Computed values

| compound | space group | functional | volume [Å³/atom] |
|---|---|---|---|
| KNa2BiO4 | C2/m | r²SCAN+rVV10 | 14.3 |
| Rh6GeAs3 | P-6m2 | DFT-PBEsol | 16.1 |
| ZnNi3O7 | R-3 | r²SCAN+U | 10.0 |
| ScAsO3 | Pnma | DFT-r2SCAN | 11.9 |
| Ba4FeMo3O16 | P-4 | r²SCAN+U | 16.5 |
| Rb3TaO4 | P213 | DFT-r2SCAN | 21.9 |
| ZnBe4Te5 | I-4 | DFT-HSE06 | 23.5 |
| Rb2CdZnH2Te2 | Pna21 | r²SCAN+rVV10 | 27.9 |
| TaSbO5 | P2/c | DFT-HSE06 | 11.8 |
| Ir15Ga16 | Cmmm | DFT-r2SCAN | 14.1 |
| Ta2TeSe2 | P21/m | DFT-r2SCAN | 22.0 |
| ThOs2P2 | I4/mmm | r²SCAN+rVV10 | 17.2 |
| Ni8PtGa18S36 | C2/m | r²SCAN+rVV10 | 19.5 |
| Cu8P2S5 | Cm | DFT-r2SCAN | 15.9 |
| Ga3AlN4 | Cmc21 | DFT-HSE06 | 11.1 |
| Pt2GeSb | Pmmn | DFT-r2SCAN | 19.0 |
| CaPd4Au8 | I4/mmm | DFT-r2SCAN | 18.2 |
| Cs2AuH2 | P4/mnc | r²SCAN+rVV10 | 36.7 |
| CoNi3Si4 | P21/m | DFT-r2SCAN | 11.8 |
| Al2VTe4 | Cmmm | r²SCAN+rVV10 | 28.7 |
| Cs3Rb2AgP2 | P63/mmc | r²SCAN+rVV10 | 38.3 |
| Mn2Ir3Ge2 | Immm | DFT-r2SCAN | 14.3 |
| Zn8In3Ga5O20 | R3m | DFT-r2SCAN | 11.5 |
| ScTaW2C4 | Pmmn | DFT-r2SCAN | 10.9 |